Simulation summary

MgSnSSe (space group R3m), (11-20) surface, 7.8 Å film by PBE => theoretical lowest direct band-gap energy E<sub>dir</sub> 1.396 eV
thorium tritelluride (ThTe<sub>3</sub>) (space group P2<sub>1</sub>/m), two-dimensional crystal, 1 monolayer by rVV10 => theoretical lowest direct band-gap energy E<sub>dir</sub> 0.791 eV
YInTeSe (space group R3m), (11-20) surface, 4.2 Å film by PBEsol => theoretical lowest direct band-gap energy E<sub>dir</sub> 1.651 eV
InGa<sub>2</sub>N<sub>3</sub> (space group Imm2), (010) surface plane, d<sub>slab</sub> = 10.0 Å by PBE => theoretical lowest direct band-gap energy E<sub>dir</sub> 0.900 eV
KAgO<sub>2</sub> (space group P2<sub>1</sub>/c), (010) surface plane, d<sub>slab</sub> = 5.6 Å by HSE06@PBE (remark: doubtful: the step to a band edge, which was taken from another method's bands, may not hold here) => theoretical lowest direct band-gap energy E<sub>dir</sub> 1.328 eV
GeBiSbTe4 (space group Cm), two-dimensional structure, 1L by rev-vdW-DF2 => theoretical lowest direct band-gap energy E<sub>dir</sub> 0.586 eV [observed: bulk GeBiSbTe4 (trigonal, R-3m): band gap = 0.2 eV]
CuPt-ordered Ga<sub>0.5</sub>Al<sub>0.5</sub>As (space group R3m), (11-20) surface plane, d<sub>slab</sub> = 8.0 Å by MS2 => theoretical lowest direct band-gap energy E<sub>dir</sub> 1.756 eV
α-tin(II) oxide (space group P4/nmm), two-dimensional crystal, N = 2 layers by rev-vdW-DF2 => theoretical lowest direct band-gap energy E<sub>dir</sub> 2.186 eV [observed: bulk SnO (P4/nmm): smallest direct gap = 2.5 eV]